Calculated properties

SiBr3 (C2/m), +1.12% shear strain between [100] and [010]
functional: rev-vdW-DF2
lowest ω_opt(Γ) (< 0 if imaginary): 22.62 cm⁻¹

Sr2CoMnO5 (P4/mmm), +2.4% uniaxial strain along [001]
functional: BLYP
near-Fermi-level density of states (DOS, window half-width ≈ 0.2 eV): 0.664 states/eV per atom
electron spin polarization in an energy window around E_F: -72.87 %
largest on-site spin moment: 2.919 μB

LaMnO3 (R-3c)
functional: DFT (PBE)
theoretical band gap E_g: 0.00 eV
experimental value: LaMnO3 (Pnma): band gap 1.1 eV (approximate value)

ScTaH2 (Pmmm)
functional: PET-MAD-S 1.6 (machine-learned potential)
remark: without LO-TO splitting
highest optical phonon frequency at Γ: 1564 cm⁻¹